DFT results

crystal  symmetry  system  theory  HSE06 exfoliation energy without dispersion correction [meV/Å²]
rhombohedral Sb2Te3  R-3m  scheme: MBD-FI, parts: layers  HSE06 without dispersion (on r²SCAN+rVV10's structures)  1.4
Nb2NiS5  Cmcm  scheme: MBD-FI, parts: layers  HSE06 without dispersion (on r²SCAN+rVV10's structures)  -1.9
trigonal Nb2NiSe4  P-3m1, No. 164  scheme: MBD-FI, parts: layers  HSE06 without dispersion (on r²SCAN+rVV10's structures)  -1.0
monoclinic GeSeS  P2_1/c, No. 14  scheme: MBD-FI, parts: layers  HSE06 without dispersion (on r²SCAN+rVV10's structures)  -1.4